Se vacancy with added NH near the interface of amorphous HfO2 on monolayer WSe2, z = 1.6 Å into the WSe2 monolayer, with z = 0 at interface 1 by r²SCAN+rVV10 (remark: one site in one model; a metastable level in HSE06; the passivant doesn't stay bonded at the defect; the same calculation in HSE06 missed its lab check) -> thermodynamic charge transition level ε(-1/-2) relative to the valence band maximum of monolayer WSe2 1.22 eV
O vacancy near the interface of amorphous Al2O3 on one-layer WSe2, 3.8 Å deep in the a-Al2O3 layer measured from interface 2, bonded to 3 Al by HISS (remark: one site in one model; a metastable level in HSE06; a nearby site is lower; a lower state of another sort isn't counted; the same calculation in HSE06 missed its lab check) -> thermodynamic charge transition level ε(+1/0) relative to the valence band maximum of monolayer WSe2 1.60 eV
near-interface Se vacancy in the hBN/1L WSe2 heterostructure, z = 1.6 Å into the WSe2 monolayer, with z = 0 at interface 1 by HISS (remark: one site in one model; one charge is only metastable; includes a wider rearrangement of the stack; the same calculation in HSE06 missed its lab check) -> thermodynamic charge transition level ε(-1/-2) relative to the valence band maximum of monolayer WSe2 2.11 eV